## Cu2Fe (Fmmm, no. 69), biaxially strained by +0.75% in the (001) plane
PBEsol+DMFT results
remark: not the ground state
maximum dynamically screened moment of a d shell in the paramagnetic state: 2.076 μ_B
maximum instantaneous local moment of a d shell: 2.465 μ_B

## Ni5Cu (P-6m2), -1.5% biaxial strain in the (0001) plane
PBEsol+DMFT results
maximum dynamically screened moment of a d shell in the paramagnetic state: 0.321 μ_B
maximum instantaneous local moment of a d shell: 1.037 μ_B
quasiparticle mass enhancement: 2.218

## PdPt6 (C2/m)
PBEsol+DMFT results
maximum dynamically screened moment of a d shell in the paramagnetic state: 0.079 μ_B
maximum instantaneous local moment of a d shell: 0.767 μ_B
quasiparticle mass enhancement: 1.015

## MoGd2O2 (I4/mmm, no. 139), uniaxially strained by +1% along [001]
PBEsol+DMFT results
maximum dynamically screened moment of a d shell in the paramagnetic state: 4.072 μ_B
maximum instantaneous local moment of a d shell: 4.186 μ_B

## FeCaSrN2 (C2/m, no. 12), -2.25% strain along [100], no Poisson relaxation
PBEsol+DMFT results
maximum dynamically screened moment of a d shell in the paramagnetic state: 3.056 μ_B
maximum instantaneous local moment of a d shell: 3.232 μ_B

## Fe9Hf2Sc (R-3m, no. 166), uniaxially strained by -3% along [0001]
PBEsol+DMFT results
maximum dynamically screened moment of a d shell in the paramagnetic state: 1.132 μ_B
maximum instantaneous local moment of a d shell: 2.049 μ_B
quasiparticle mass enhancement: 2.223

## Ni2ZrGe (P63/mmc, no. 194), biaxially strained by +2.4% in the (0001) plane
PBEsol+DMFT results
maximum dynamically screened moment of a d shell in the paramagnetic state: 0.065 μ_B
maximum instantaneous local moment of a d shell: 1.018 μ_B
quasiparticle mass enhancement: 1.220

## Rh4AgPt2Ru (R-3m, no. 166)
PBEsol+DMFT results
maximum dynamically screened moment of a d shell in the paramagnetic state: 1.144 μ_B
maximum instantaneous local moment of a d shell: 1.908 μ_B

## CoLaGe (I41md, no. 109)
PBEsol+DMFT results
maximum dynamically screened moment of a d shell in the paramagnetic state: 0.329 μ_B
maximum instantaneous local moment of a d shell: 1.488 μ_B
quasiparticle mass enhancement: 1.439

## CrMo2HfN4 (P3m1, no. 156)
PBEsol+DMFT results
maximum dynamically screened moment of a d shell in the paramagnetic state: 2.005 μ_B
maximum instantaneous local moment of a d shell: 2.527 μ_B

## CuCoCl3 (Cmc21)
PBEsol+DMFT results
maximum dynamically screened moment of a d shell in the paramagnetic state: 2.876 μ_B
maximum instantaneous local moment of a d shell: 2.900 μ_B

## RuI3 (P63/mcm, no. 193)
PBEsol+DMFT results
maximum dynamically screened moment of a d shell in the paramagnetic state: 0.366 μ_B
maximum instantaneous local moment of a d shell: 1.458 μ_B
quasiparticle mass enhancement: 1.295

## Sc2CoO (R-3m, no. 166), uniaxially strained by -2% along [0001]
PBEsol+DMFT results
maximum dynamically screened moment of a d shell in the paramagnetic state: 0.247 μ_B
maximum instantaneous local moment of a d shell: 1.422 μ_B
quasiparticle mass enhancement: 1.281

## LaMn2Si2N (Cmmm)
PBEsol+DMFT results
maximum dynamically screened moment of a d shell in the paramagnetic state: 2.299 μ_B
maximum instantaneous local moment of a d shell: 2.797 μ_B

## In2CoSiO6 (R3, no. 146)
PBEsol+DMFT results
maximum dynamically screened moment of a d shell in the paramagnetic state: 2.875 μ_B
maximum instantaneous local moment of a d shell: 2.898 μ_B

## CdNi5As (P4/mmm, no. 123)
PBEsol+DMFT results
maximum dynamically screened moment of a d shell in the paramagnetic state: 0.221 μ_B
maximum instantaneous local moment of a d shell: 0.980 μ_B
quasiparticle mass enhancement: 1.603

## MgCo2Pd9 (I4/mmm)
PBEsol+DMFT results
maximum dynamically screened moment of a d shell in the paramagnetic state: 1.902 μ_B
maximum instantaneous local moment of a d shell: 2.003 μ_B

## VB (Pnma, no. 62)
PBEsol+DMFT results
maximum dynamically screened moment of a d shell in the paramagnetic state: 0.046 μ_B
maximum instantaneous local moment of a d shell: 1.761 μ_B
quasiparticle mass enhancement: 1.174

## Cu3Sr2O5 (Cmmm, no. 65), biaxially strained by +1% in the (010) plane
PBEsol+DMFT results
maximum dynamically screened moment of a d shell in the paramagnetic state: 0.356 μ_B
maximum instantaneous local moment of a d shell: 0.908 μ_B
quasiparticle mass enhancement: 3.224

## VTiNbS6 (Cm), -2.25% uniaxial strain along [010], other dimensions held
PBEsol+DMFT results
maximum dynamically screened moment of a d shell in the paramagnetic state: 0.691 μ_B
maximum instantaneous local moment of a d shell: 1.858 μ_B
quasiparticle mass enhancement: 1.405

## MoTi4Si3 (Cmmm, no. 65)
PBEsol+DMFT results
maximum dynamically screened moment of a d shell in the paramagnetic state: 0.180 μ_B
maximum instantaneous local moment of a d shell: 1.684 μ_B
quasiparticle mass enhancement: 1.176

## FeRe (C2/m, no. 12), with the lattice vectors of MnFe
PBEsol+DMFT results
maximum dynamically screened moment of a d shell in the paramagnetic state: 0.157 μ_B
maximum instantaneous local moment of a d shell: 1.685 μ_B
quasiparticle mass enhancement: 1.202

## ordered FeSn0.5Si0.5 (P4/mmm, no. 123), with the lattice vectors of Fe2GaSi
PBEsol+DMFT results
maximum dynamically screened moment of a d shell in the paramagnetic state: 0.127 μ_B
maximum instantaneous local moment of a d shell: 1.554 μ_B
quasiparticle mass enhancement: 1.276

## Y2Ti6N (P-3m1, no. 164)
PBEsol+DMFT results
maximum dynamically screened moment of a d shell in the paramagnetic state: 0.210 μ_B
maximum instantaneous local moment of a d shell: 1.639 μ_B
quasiparticle mass enhancement: 1.230

## AlNi5 (Pmmn, no. 59)
PBEsol+DMFT results
maximum dynamically screened moment of a d shell in the paramagnetic state: 0.205 μ_B
maximum instantaneous local moment of a d shell: 1.018 μ_B
quasiparticle mass enhancement: 1.830

## Na2VS2F (C2/m), at 8 GPa
PBEsol+DMFT results
maximum dynamically screened moment of a d shell in the paramagnetic state: 0.964 μ_B
maximum instantaneous local moment of a d shell: 2.071 μ_B
quasiparticle mass enhancement: 1.985

## RuTi3 (Fm-3m, no. 225), at a pressure of 10 GPa
PBEsol+DMFT results
maximum dynamically screened moment of a d shell in the paramagnetic state: 0.604 μ_B
maximum instantaneous local moment of a d shell: 1.758 μ_B
quasiparticle mass enhancement: 1.347

## In5Ru4Fe (P4/mmm, no. 123)
PBEsol+DMFT results
maximum dynamically screened moment of a d shell in the paramagnetic state: 2.102 μ_B
maximum instantaneous local moment of a d shell: 2.458 μ_B

## AuPd5Sb (P4/mmm, no. 123)
PBEsol+DMFT results
maximum dynamically screened moment of a d shell in the paramagnetic state: 0.026 μ_B
maximum instantaneous local moment of a d shell: 0.670 μ_B
quasiparticle mass enhancement: 1.040

## ZnTi2O4 (Cmcm)
PBEsol+DMFT results
maximum dynamically screened moment of a d shell in the paramagnetic state: 0.186 μ_B
maximum instantaneous local moment of a d shell: 1.341 μ_B
quasiparticle mass enhancement: 1.415

## RuMnLaP2 (F222, no. 22)
PBEsol+DMFT results
maximum dynamically screened moment of a d shell in the paramagnetic state: 0.341 μ_B
maximum instantaneous local moment of a d shell: 1.923 μ_B
quasiparticle mass enhancement: 1.248

## FeCo2 (I4/mcm, no. 140)
PBEsol+DMFT results
maximum dynamically screened moment of a d shell in the paramagnetic state: 1.112 μ_B
maximum instantaneous local moment of a d shell: 2.041 μ_B
quasiparticle mass enhancement: 2.484